1. Ni3Co2RuTa2 (Amm2): SevenNet-l3i5 (machine-learned potential) volume 13 Å³/atom